Simulation summary

compound  space group  system  functional  remark  result
ordered Hf0.5Zr0.5O2  Pc  defect pair of Mg at the Hf position and Y at the Zr position (Mg_Hf–Y_Zr), ordered phase of the alloy, minimum-energy defect configuration at each q  DD-r²SCAN  not checked against measurements  minimum principal component of the elastic dipole tensor, charge state -1, Fermi level at the valence band maximum (positive for expansion) 1.7 eV; intermediate principal component of the defect elastic dipole in charge state -1, Fermi energy at the valence-band maximum, positive for a defect that expands the host 9.7 eV; most positive principal value of the elastic dipole tensor for charge state -1, Fermi level pinned at the VBM (positive for an expansive defect) 19.3 eV
monoclinic HfO2  P21/c  defect pair of In at the Hf position and Ti at the Hf position (In_Hf–Ti_Hf), lowest formation energy configuration for each q  hybrid DFT (HSE06)  the pair may not be bound; the supercell may bias an open shell's anisotropy; not checked against measurements  minimum principal component of the elastic dipole tensor, charge state -2, Fermi level at the valence band maximum (positive for expansion) -0.8 eV; intermediate principal component of the defect elastic dipole in charge state -2, Fermi energy at the valence-band maximum, positive for a defect that expands the host 0.7 eV; most positive principal value of the elastic dipole tensor for charge state -2, Fermi level pinned at the VBM (positive for an expansive defect) 8.5 eV
wurtzite AlN  P63mc  Ge on Al's site next to Mg on Al's site, in its lowest form at each charge  DFT (r2SCAN)  the pair may not be bound; not checked against measurements  minimum principal component of the elastic dipole tensor, charge state -2, Fermi level at the valence band maximum (positive for expansion) 12.8 eV; intermediate principal component of the defect elastic dipole in charge state -2, Fermi energy at the valence-band maximum, positive for a defect that expands the host 22.2 eV; most positive principal value of the elastic dipole tensor for charge state -2, Fermi level pinned at the VBM (positive for an expansive defect) 23.1 eV
wurtzite GaN  P63mc  Ca on Ga's site next to interstitial F, in its lowest form at each charge  hybrid DFT (HSE06)  not checked against measurements  minimum principal component of the elastic dipole tensor, charge state -1, Fermi level at the valence band maximum (positive for expansion) 20.0 eV; intermediate principal component of the defect elastic dipole in charge state -1, Fermi energy at the valence-band maximum, positive for a defect that expands the host 22.8 eV; most positive principal value of the elastic dipole tensor for charge state -1, Fermi level pinned at the VBM (positive for an expansive defect) 24.1 eV
α-Al2O3  R-3c  defect pair of C at the O position and C at the O position (C_O–C_O), lowest formation energy configuration for each q  DFT (r2SCAN)  not checked against measurements  minimum principal component of the elastic dipole tensor, charge state +2, Fermi level at the valence band maximum (positive for expansion) 7.4 eV; intermediate principal component of the defect elastic dipole in charge state +2, Fermi energy at the valence-band maximum, positive for a defect that expands the host 15.2 eV; most positive principal value of the elastic dipole tensor for charge state +2, Fermi level pinned at the VBM (positive for an expansive defect) 31.2 eV
4H-SiC  -  defect pair of Ga at the Si position and Ga at the Si position (Ga_Si–Ga_Si), lowest formation energy configuration for each q  DFT (r2SCAN)  not checked against measurements  minimum principal component of the elastic dipole tensor, charge state -1, Fermi level at the valence band maximum (positive for expansion) 3.7 eV; intermediate principal component of the defect elastic dipole in charge state -1, Fermi energy at the valence-band maximum, positive for a defect that expands the host 14.1 eV; most positive principal value of the elastic dipole tensor for charge state -1, Fermi level pinned at the VBM (positive for an expansive defect) 18.2 eV
Si  -  defect pair of a substitutional S dopant and an interstitial H atom (S_Si–H_i), lowest formation energy configuration for each q  DD-r²SCAN  -  algebraically smallest eigenvalue of Pij, the elastic dipole tensor, in the 0 charge state (positive if the crystal expands) 2.1 eV; median of the three elastic dipole tensor eigenvalues for the defect with charge 0 (positive when the crystal tends to expand) 2.1 eV; largest eigenvalue of the defect force-dipole tensor at charge 0 (positive when the defect expands the lattice) 3.9 eV
monoclinic ZrO2  -  defect pair of Cl at the O position and an interstitial F atom (Cl_O–F_i), lowest formation energy configuration for each q  DFT (r2SCAN)  not checked against measurements  minimum principal component of the elastic dipole tensor, charge state +2, Fermi level at the valence band maximum (positive for expansion) 8.5 eV; intermediate principal component of the defect elastic dipole in charge state +2, Fermi energy at the valence-band maximum, positive for a defect that expands the host 16.5 eV; most positive principal value of the elastic dipole tensor for charge state +2, Fermi level pinned at the VBM (positive for an expansive defect) 28.7 eV
GaAs  -  defect pair of an As antisite on the Ga site and B at the Ga position (As_Ga–B_Ga), lowest formation energy configuration for each q  hybrid DFT (HSE06)  -  minimum principal component of the elastic dipole tensor, charge state +1, Fermi level at the valence band maximum (positive for expansion) -9.3 eV; intermediate principal component of the defect elastic dipole in charge state +1, Fermi energy at the valence-band maximum, positive for a defect that expands the host -7.9 eV; most positive principal value of the elastic dipole tensor for charge state +1, Fermi level pinned at the VBM (positive for an expansive defect) -2.8 eV